First-principles data

According to LDA, RhNi2Al3 [P4/mmm] (remark: doubtful: it includes the strain energy of another functional's geometry) has an E_form of -0.82 eV per atom. At the r2SCAN+rVV10 level, CaPdAuGa2 [P4/nmm] shows an E_form of -0.70 eV per atom. At the rev-vdW-DF2 level, Mg3PdGa2Al3 [P-62m] (remark: doubtful: it includes the strain energy of another functional's geometry) shows an E_form of -0.33 eV per atom. According to MACE-MPA-0 (machine-learned potential), CoPt2Ni4 [C2/m] has an E_form of -0.02 eV per atom. According to PBEsol, In8Bi3P5 [C2] has an E_form of 0.03 eV per atom. According to MACE-MPA-0 (machine-learned potential), rubidium hexaiodostannate [P21/c] has an E_form of -1.04 eV per atom. According to r2SCAN+D3(BJ), NiNb2S4TeSe [P-1] has an E_form of -0.90 eV per atom. At the rev-vdW-DF2 level, NbSn2Te4Se2 [C2/m] (remark: doubtful: it includes the strain energy of another functional's geometry) shows an E_form of -0.23 eV per atom. According to HSE06, Mo5WIr4Ni2 [Cm] (remark: doubtful: it includes the strain energy of another functional's geometry) has an E_form of 0.01 eV per atom. According to PBEsol, LiNbO3-type zinc metastannate [R3c] has an E_form of -1.62 eV per atom. According to SCAN+rVV10, Cu2CdSiS4 [I-42m] (remark: doubtful: it includes the strain energy of another functional's geometry) has an E_form of -0.66 eV per atom. At the PBEsol level, Mg2La4Ir5RhGa8 [I-42m] shows an E_form of -0.63 eV per atom. At the PBEsol level, Ba2ZrTaO6 [Fm-3m] shows an E_form of -3.23 eV per atom. At the rVV10 level, Nb2VS6 [P-31m] shows an E_form of -1.09 eV per atom. According to vdW-DF-cx, Mg4NiO5 [C2/m] (remark: doubtful: it includes the strain energy of another functional's geometry) has an E_form of -2.49 eV per atom. According to PET-OMat-S (machine-learned potential), Mg2BeHg9S6Te6 [Cm] has an E_form of -0.29 eV per atom. According to r2SCAN, La2PbSnO6 [R3] has an E_form of -2.64 eV per atom. At the r2SCAN level, Cs2KInF4 [Cm] shows an E_form of -2.63 eV per atom. According to PBEsol, CaHfNi2 [P4/mmm] has an E_form of -0.31 eV per atom. According to MACE-MPA-0 (machine-learned potential), indium tantalate [C2] has an E_form of -2.48 eV per atom. At the HSE06 level, TaIrSi [Pnma] (remark: doubtful: it includes the strain energy of another functional's geometry) shows an E_form of -1.00 eV per atom. At the PET-MAD-S 1.6 (machine-learned potential) level, KNa2YBr3Cl3 [P1] shows an E_form of -2.23 eV per atom. At the HSE06 level, BaNbRhAs2 [I-4m2] (remark: doubtful: it includes the strain energy of another functional's geometry) shows an E_form of -0.96 eV per atom. According to PBEsol, Co2AgCu2 [P3m1] has an E_form of 0.18 eV per atom.